Calculated properties

1. ZnO (P6<sub>3</sub>mc), c-type screw dislocation threading along [0001], Burgers vector [0001], line along [0001], lowest core structure found, dipole array with cores 19 Å apart: r2SCAN (remark: the same calculation in HSE06 missed its lab check; the double 6 ring is named only for its starting structure) topmost filled level measured from the top of the bulk valence band, at a bulk gap of 1.26 eV 0.10 eV, energy of the lowest empty state with respect to the top of the bulk valence band, at a bulk energy gap of 1.26 eV 1.17 eV
2. BAs (F-43m), 60° perfect dislocation, Burgers vector 1/2⟨110⟩, line along ⟨110⟩, glide plane (111), core structure: glide set, with a 5/7 ring and a single period, dipole array with cores 17 Å apart: dielectric-dependent r2SCAN hybrid on r2SCAN geometries (remark: the same calculation in HSE06 missed its lab check; the cell has little or no gap, so it may not be converged; an electronic state is unsure; bands overlap or are partly filled) energy of the highest occupied state above the bulk valence band maximum, taken over both cores, for a bulk band gap of 1.9 eV 0.71 eV, lowest unoccupied level relative to the bulk VBM (over both cores, bulk band gap 1.9 eV) 0.71 eV
3. SiC (P6<sub>3</sub>mc), 30° Shockley partial dislocation on the basal plane, 4H polytype, Burgers vector 1/3⟨1-100⟩, line along ⟨11-20⟩, glide plane (0001), core structure: shuffle set, without the glide set's core column, dipole array with cores 17 Å apart: HSE06 on r2SCAN geometries (remark: this method missed its lab check; the cell has little or no gap, so it may not be converged; bands overlap or are partly filled) energy of the highest occupied state above the bulk valence band maximum, taken over both cores, for a bulk band gap of 3.14 eV 1.36 eV, lowest unoccupied level relative to the bulk VBM (over both cores, bulk band gap 3.14 eV) 1.65 eV
4. C (Fd-3m), 90° partial dislocation of Shockley type, Burgers vector 1/6⟨112⟩, line along ⟨110⟩, glide plane (111), core structure: glide set, with the single-period reconstruction, dipole array with cores 12 Å apart: dielectric-dependent r2SCAN hybrid on r2SCAN geometries (remark: the same calculation in HSE06 missed its lab check) topmost filled level measured from the top of the bulk valence band, at a bulk gap of 5.59 eV 0.03 eV, energy of the lowest empty state with respect to the top of the bulk valence band, at a bulk energy gap of 5.59 eV 5.00 eV
5. ZnSe (F-43m), Frank partial at the edge of an interstitial-type faulted loop, Burgers vector 1/3⟨111⟩, line along ⟨110⟩, fault plane (111), lowest core structure found, dipole array with cores 20 Å apart: r2SCAN (remark: the same calculation in HSE06 missed its lab check) energy of the highest occupied state above the bulk valence band maximum, taken over both cores, for a bulk band gap of 1.88 eV 0.58 eV, lowest unoccupied level relative to the bulk VBM (over both cores, bulk band gap 1.88 eV) 1.69 eV
6. BN (F-43m), non-dissociated screw dislocation, Burgers vector 1/2⟨110⟩, line along ⟨110⟩, lowest core structure found, dipole array with cores 13 Å apart: dielectric-dependent r2SCAN hybrid on r2SCAN geometries (remark: the same calculation in HSE06 missed its lab check) topmost filled level measured from the top of the bulk valence band, at a bulk gap of 6.68 eV 1.71 eV, energy of the lowest empty state with respect to the top of the bulk valence band, at a bulk energy gap of 6.68 eV 5.37 eV
7. CdTe (F-43m), intrinsic Frank partial, Burgers vector 1/3⟨111⟩, line along ⟨110⟩, fault plane (111), lowest core structure found, dipole array with cores 22 Å apart: HSE06 on r2SCAN geometries (remark: this method missed its lab check) energy of the highest occupied state above the bulk valence band maximum, taken over both cores, for a bulk band gap of 1.52 eV 0.86 eV, lowest unoccupied level relative to the bulk VBM (over both cores, bulk band gap 1.52 eV) 1.51 eV
8. InN (P6<sub>3</sub>mc), c-type screw dislocation threading along [0001], Burgers vector [0001], line along [0001], core structure: double 6 ring, with its middle columns unbonded, dipole array with cores 21 Å apart: LAK on r2SCAN geometries (remark: the same calculation in HSE06 missed its lab check; the cell has little or no gap, so it may not be converged) topmost filled level measured from the top of the bulk valence band, at a bulk gap of 0.23 eV 0.74 eV, energy of the lowest empty state with respect to the top of the bulk valence band, at a bulk energy gap of 0.23 eV 0.86 eV
9. AlP (F-43m), Frank partial at the edge of an interstitial-type faulted loop, Burgers vector 1/3⟨111⟩, line along ⟨110⟩, fault plane (111), lowest core structure found, dipole array with cores 19 Å apart: HSE06 on r2SCAN geometries (remark: this method missed its lab check) energy of the highest occupied state above the bulk valence band maximum, taken over both cores, for a bulk band gap of 2.28 eV 1.25 eV, lowest unoccupied level relative to the bulk VBM (over both cores, bulk band gap 2.28 eV) 1.75 eV
10. AlN (P6<sub>3</sub>mc), c-type screw dislocation threading along [0001], Burgers vector [0001], line along [0001], lowest core structure found, dipole array with cores 19 Å apart: dielectric-dependent r2SCAN hybrid on r2SCAN geometries (remark: the same calculation in HSE06 missed its lab check) topmost filled level measured from the top of the bulk valence band, at a bulk gap of 6.64 eV 0.98 eV, energy of the lowest empty state with respect to the top of the bulk valence band, at a bulk energy gap of 6.64 eV 5.44 eV
11. Ge (Fd-3m), intrinsic Frank partial, Burgers vector 1/3⟨111⟩, line along ⟨110⟩, fault plane (111), lowest core structure found, dipole array with cores 16 Å apart: r2SCAN (remark: the same calculation in HSE06 missed its lab check; the cell has little or no gap, so it may not be converged; bands overlap or are partly filled) topmost filled level measured from the top of the bulk valence band, at a bulk gap of 0.34 eV -0.01 eV, energy of the lowest empty state with respect to the top of the bulk valence band, at a bulk energy gap of 0.34 eV -0.03 eV
12. AlAs (F-43m), non-dissociated screw dislocation, Burgers vector 1/2⟨110⟩, line along ⟨110⟩, core structure: glide set, reconstructed with a double period, dipole array with cores 20 Å apart: HSE06 on r2SCAN geometries (remark: this method missed its lab check) topmost filled level measured from the top of the bulk valence band, at a bulk gap of 2.09 eV 0.23 eV, energy of the lowest empty state with respect to the top of the bulk valence band, at a bulk energy gap of 2.09 eV 1.82 eV
13. InP (F-43m), 90° partial dislocation of Shockley type, Burgers vector 1/6⟨112⟩, line along ⟨110⟩, glide plane (111), core structure: glide set, with the single-period reconstruction, dipole array with cores 20 Å apart: HSE06 on r2SCAN geometries (remark: this method missed its lab check) energy of the highest occupied state above the bulk valence band maximum, taken over both cores, for a bulk band gap of 1.36 eV 0.61 eV, lowest unoccupied level relative to the bulk VBM (over both cores, bulk band gap 1.36 eV) 1.29 eV
14. ZnS (F-43m), perfect 60° dislocation, Burgers vector 1/2⟨110⟩, line along ⟨110⟩, glide plane (111), lowest core structure found, dipole array with cores 18 Å apart: HSE06 on r2SCAN geometries (remark: this method missed its lab check) energy of the highest occupied state above the bulk valence band maximum, taken over both cores, for a bulk band gap of 3.38 eV 1.01 eV, lowest unoccupied level relative to the bulk VBM (over both cores, bulk band gap 3.38 eV) 3.14 eV
15. Si (Fd-3m), 90° Shockley partial, Burgers vector 1/6⟨112⟩, line along ⟨110⟩, glide plane (111), core structure: glide set, with the single-period reconstruction, dipole array with cores 19 Å apart: HSE06 on r2SCAN geometries (remark: this method missed its lab check) topmost filled level measured from the top of the bulk valence band, at a bulk gap of 1.15 eV 0.10 eV, energy of the lowest empty state with respect to the top of the bulk valence band, at a bulk energy gap of 1.15 eV 0.98 eV
16. BP (F-43m), 30° partial dislocation of Shockley type, Burgers vector 1/6⟨112⟩, line along ⟨110⟩, glide plane (111), core structure: glide set, with its core atoms paired along the line, dipole array with cores 15 Å apart: HSE06 on r2SCAN geometries (remark: this method missed its lab check) energy of the highest occupied state above the bulk valence band maximum, taken over both cores, for a bulk band gap of 1.96 eV 0.16 eV, lowest unoccupied level relative to the bulk VBM (over both cores, bulk band gap 1.96 eV) 1.69 eV